We ran r²SCAN+D4 on zavaritskite (BiOF) (P4/nmm) and found that its net magnetic moment μ is 0.00 μB per atom.
We ran r²SCAN on CuZnNiTeO6 (#73) and found that its net magnetic moment μ is 0.00 μB per atom.
When the (110) surface of YNi4Si (Cmmm) is calculated with r²SCAN (remark: on the YNi side of (110), with the saddle 0.44 eV below the gas), the r2SCAN activation energy for N2 dissociation from the gas phase is 0.00 eV.
When ZrC8 (P6/mmm) is calculated with r²SCAN, the density ρ is 3.57 g cm⁻³, the decomposition energy ΔE_d (compound minus competing phases) is 389 meV per atom, the crystal binding energy relative to isolated atoms is 7.23 eV/atom and the electronic density of states at the Fermi level N(E_F) is 0.21 per eV per atom.
When Cs3AuI2 (#38) is calculated with G0W0 from r²SCAN, the one-shot GW band gap is 4.36 eV.
When K5H(CN2)2 (#130) is calculated with r²SCAN+rVV10, the density ρ is 2.09 g cm⁻³, the decomposition energy ΔE_d (compound minus competing phases) is -3 meV per atom and the crystal binding energy relative to isolated atoms is 4.05 eV/atom.
When Li2ZnSnS4 (#31) is calculated with r²SCAN+rVV10, the net magnetic moment μ is 0.00 μB per atom.
When GdO (P3m1) is calculated with r²SCAN+rVV10 (remark: the magnetic order is undecided), the maximum on-site magnetic moment is 7.60 μ_B, the magnetic polarization J is 0.92 T, the unsigned degree of spin polarisation at E_F is 15 % and the ferromagnetic stabilization energy relative to the lowest competing magnetic order is -3 meV per magnetic atom.
We ran r²SCAN+rVV10 on a neutral tellurium vacancy defect in Ac3SbTe3 (#198) (μ_Te at the Te-rich limit) and found that its E_f is 3.97 eV.
When HgZn2Be3Te6 (#26) is calculated with r²SCAN, the B_0 is 52 GPa.
We ran HSE on CaIn2O4 (Fd-3m) and found that its computed direct band gap is 3.57 eV. As measured, CaIn2O4 (Pnma) has a band gap of 3.2 eV (powder, approximate, RuO2-loaded photocatalyst).
When Sr2Ni2ScO4Cl2F (#63) is calculated with HSE, the computed electronic band gap is 4.32 eV.
When TlNi2GeO3(AsO4) (R-3) is calculated with r²SCAN+U+rVV10, the density ρ is 6.27 g cm⁻³.
We ran r²SCAN+rVV10 on MnMo17S36 (Amm2) (remark: the magnetic order is undecided) and found that its net magnetic moment μ is 0.02 μB per atom.
We ran r²SCAN on GaAl(BO3)2 (#9) and found that its B_0 is 67 GPa.
When the Ni2CuAl(210) surface (#225) is calculated with r²SCAN, the surface energy per unit area is 2.26 J/m2.
When KIr4GaAl2Ge (#129) is calculated with r²SCAN+rVV10, the volume is 16.8 A^3/atom.
We ran r²SCAN on a boron interstitial in Pd12Ag6Tl (#148) and found that its single-atom boron binding energy in the host is 1.59 eV, its lattice volume expansion due to a single boron interstitial is 8.6 Å³ and its M_tot(host cell + one B atom) − M_tot(host cell) is 0.00 μ_B.
We ran r²SCAN on the Al15Ti8IrO40(101) surface (#1) (remark: may be polar) and found that its surface energy per unit area is 1.40 J/m2.
We ran r²SCAN on Lu3Y3Ni2 (#38) and found that its volume is 25.4 A^3/atom.
When zinc tetrafluoroberyllate (#62) is calculated with r²SCAN+U, scaled to measurement, the photoluminescence (PL) emission energy of divalent manganese from r2SCAN with a Hubbard U correction is 2.01 eV.
We ran r²SCAN on PZO (#148) and found that its net magnetic moment μ is 0.00 μB per atom.
We ran r²SCAN on Mg2Sc2Te5 (P63/mmc) and found that its density ρ is 4.93 g cm⁻³, its decomposition energy ΔE_d (compound minus competing phases) is 49 meV per atom and its crystal binding energy relative to isolated atoms is 3.76 eV/atom.
When the Fe12CN2(001) surface (#15) is calculated with r²SCAN, the surface energy per unit area is 2.13 J/m2.
We ran HSEsol on Mg12Cd5Zn12GeSe30 (#8) and found that its computed energy gap including spin-orbit interaction is 1.50 eV, its density ρ is 4.54 g cm⁻³ and its decomposition energy ΔE_d (compound minus competing phases) is 41 meV per atom.
When La3Pd2Ga (#63) is calculated with r²SCAN, the net magnetic moment μ is 0.00 μB per atom.
When SmRu2Ge2 (#139) is calculated with r²SCAN, the B_0 is 141 GPa.
When Sm2CdPdO6 (#14) is calculated with HSE (remark: 4f levels left out), the computed direct band gap is 3.05 eV and the computed energy gap including spin-orbit interaction is 2.99 eV.
When pyrochlore Y2V2O7 is calculated with r²SCAN, the maximum on-site magnetic moment is 0.84 μ_B, the magnetic polarization J is 0.19 T, the unsigned degree of spin polarisation at E_F is 100 % and the ferromagnetic stabilization energy relative to the lowest competing magnetic order is 9 meV per magnetic atom.
We ran r²SCAN+U+rVV10 on Mn4(As3O6)(OH)5 (#2) (remark: the magnetic order is undecided) and found that its net magnetic moment μ is 0.00 μB per atom.
We ran HSE on Cs4Sb4TeSe4S3 (#2) and found that its computed electronic band gap is 2.19 eV.
When SrSc2S4 (#63) is calculated with r²SCAN, the ΔE_f is -2.29 eV/atom.